First-principles data

Task: estimate the optB88-vdW result for the (11-20) surface of PtCu4Ga in P-3m1 (4.1 Å film).
Answer: electron work function 4.73 eV

Q: What does HSE12 give for the (110) surface plane of tetragonal BaYPt2 in P4/mmm (film thickness 5.0 Å)?
A: The electron work function is 2.44 eV.

Task: estimate the HISS result for the (11-20) surface plane of trigonal Ta3Cu2Al3 in P3m1 (film thickness 10.9 Å).
Answer: electron work function 4.42 eV

Q: What does DFT (LDA) give for the (010) surface of In5Se in Cm (7.7 Å film) (remark: doubtful: the cells may differ in a second way, such as a distortion that only some of them made, so their differences needn't come from the stated change)?
A: The electron work function is 4.16 eV.

Q: What does hybrid DFT (HSE06) give for the (10-10) surface plane of hexagonal Hf6GaP2 in P-62m (film thickness 6.2 Å)?
A: The electron work function is 3.83 eV.

Q: What does mBEEF give for a (010) film of TaPt2Si3 (roughly 9 angstroms thick, using the ordered phase's crystallographic axes, outermost tantalum atoms replaced by vanadium)?
A: The electron work function is 4.32 eV.

Task: estimate the AM05 result for the (100) surface plane of tetragonal Fe2RhAu in I4/mmm (film thickness 7.6 Å).
Answer: electron work function 4.52 eV

Task: estimate the r²SCAN+D3(BJ) result for a sheet of monoclinic Zr2SSeTe2 in Pm (3-layer).
Answer: electron work function 4.97 eV

Task: estimate the DFT (r2SCAN) result for a (100) film of CaMg2Cu4 (roughly 8 angstroms thick, using the ordered phase's crystallographic axes, outermost copper atoms replaced by nickel).
Answer: electron work function 3.90 eV

Q: What does DFT (PBEsol) give for the (11-20) surface plane of rhombohedral YNiCuZn in R3m (film thickness 8.3 Å)?
A: The electron work function is 4.07 eV.

Task: estimate the DFT (r2SCAN) result for the (001) surface plane of orthorhombic PdNi2B in Cmcm (film thickness 6.6 Å).
Answer: electron work function 4.19 eV

Task: estimate the DFT (LDA) result for the (110) surface plane of tetragonal Fe2Ir3Zn in P4/mmm (film thickness 3.8 Å).
Answer: electron work function 4.89 eV

Q: What does SG4 give for a sheet of In4S2Se3Te in Pm (2 layers) (remark: doubtful)?
A: The electron work function is 5.55 eV.

Q: What does HSEsol give for the (001) surface plane of monoclinic Zr2Ti2C3 in C2/m (film thickness 15.8 Å)?
A: The electron work function is 3.41 eV.

Task: estimate the HSE03 result for the (0001) surface plane of hexagonal RhCo3 in P63/mmc (film thickness 6.1 Å) (remark: doubtful: the cells may be in different spin or electronic states, so their differences needn't come from the stated change).
Answer: electron work function 4.52 eV

Task: estimate the DFT (PBEsol) result for the (0001) surface plane of hexagonal Ag3Zn3Al in P63/m (film thickness 6.7 Å).
Answer: electron work function 4.66 eV

Q: What does DFT (PBEsol) give for the (100) surface of Sr6Zn5Al in Cmmm (8.1 Å film)?
A: The electron work function is 2.85 eV.

Task: estimate the hybrid DFT (HSE06) result for the (100) surface plane of tetragonal USbSe in P4/nmm (film thickness 6.1 Å).
Answer: electron work function 4.26 eV

Task: estimate the HSEsol result for the (0001) surface plane of trigonal Fe2Ga3 in P-3m1 (film thickness 4.9 Å).
Answer: electron work function 4.63 eV

Task: estimate the rVV10 result for a sheet of ZrSeTe in Cm (2 layers).
Answer: electron work function 5.09 eV

Q: What does DFT (r2SCAN) give for the (0001) surface plane of rhombohedral Pd3AuBi6Sb2 in R-3 (film thickness 4.0 Å) (remark: doubtful: the cells may differ in a second way, such as a distortion that only some of them made, so their differences needn't come from the stated change)?
A: The electron work function is 3.95 eV.

Q: What does DFT (r2SCAN) give for the (10-10) surface plane of hexagonal HfPdAs in P-62m (film thickness 5.7 Å)?
A: The electron work function is 3.90 eV.

Task: estimate the DFT (r2SCAN) result for the (110) surface plane of tetragonal Mg4In3Ga in P4/mmm (film thickness 9.1 Å).
Answer: electron work function 3.97 eV

Task: estimate the hybrid DFT (HSE06) result for the (0001) surface plane of rhombohedral elemental ruthenium in R-3m (film thickness 10.7 Å).
Answer: electron work function 5.07 eV
Measurements on Ru (P63/mmc) find a work function of 5.52 eV (single crystal, (0001) face, photoemission).

Task: estimate the hybrid DFT (HSE06) result for the (110) surface of CrRh in P4/mmm (11.1 Å film).
Answer: electron work function 4.48 eV

Task: estimate the r²SCAN+D3(BJ) result for a sheet of monoclinic HfTiTe4 in P2/m (1L).
Answer: electron work function 4.91 eV

Task: estimate the rMS-RPBEl result for the (111) surface plane of cubic VRu3 in Pm-3m (film thickness 8.7 Å).
Answer: electron work function 4.59 eV

Q: What does HSE12s give for the (110) surface plane of tetragonal Ta2Mo3 in P4/mmm (film thickness 9.0 Å)?
A: The electron work function is 4.61 eV.

Task: estimate the rev-vdW-DF2 result for the (100) surface plane of tetragonal CaScTiPt2 in I-4m2 (film thickness 13.1 Å).
Answer: electron work function 3.43 eV

Q: What does DFT (PBEsol) give for the (010) surface plane of orthorhombic Mg2Pt3Al in Cmmm (film thickness 18.5 Å)?
A: The electron work function is 4.56 eV.

Q: What does hybrid DFT (HSE06) give for a (110) film of Ti3V (about 11 Å thick)?
A: The electron work function is 3.23 eV.

Q: What does vdW-DF-cx give for the (10-10) surface plane of hexagonal YPt2Al in P63/mmc (film thickness 11.2 Å)?
A: The electron work function is 3.44 eV.